DFT results

crystal, symmetry, case, functional, result
Fe3RhCo2, "Pmma, no. 51", -, MACE-MPA-0 (machine-learned potential), E_f 0.0 eV atom⁻¹
NaCl-type NaI, -, -4.5% uniaxial strain along [111], MACE-MPA-0 (machine-learned potential), E_strained − E_unstrained 3.729 meV/atom; stress along the uniaxial loading direction (positive for tension) -0.723 GPa
ordered PtS0.2SeTe0.8, "P3m1, no. 156", -2% biaxial strain in the (0001) plane, PBE+D3(BJ), D(E) averaged from about 0.4 eV below to about 0.4 eV above E_F 0.333 states/eV per atom; E_strained − E_unstrained 8.832 meV/atom; avg. in-plane stress (+ = tension) -3.363 GPa
Na5CrF8, "R-3m, no. 166", -, PBE+U, volume per atom 15 Å3/atom